[r2SCAN+rVV10] a free-standing (101) film of 8 cation layers cut from polar orthorhombic (Pca21) HfO2, polar axis c, with 2 × (F⁻ added on the positive face and O replaced by F on the negative face) per 36 Å² cell (remark: not checked against measurements; the bare film is only metastable; it may have no barrier to the lower form; only metastable): ΔIP vs. bare film (bulk VBM reference, mean of both surfaces) = 0.87 eV
[one-shot HSE06 on r2SCAN+rVV10 orbitals and geometries] I41/amd TiO2 (anatase) as a freestanding (110) slab 12 cation layers thick, with 1 HF taken up on each face per 25 Å² cell (remark: not checked against measurements; sensitive to the arrangement of H): ΔIP vs. bare film (bulk VBM reference, mean of both surfaces) = 1.92 eV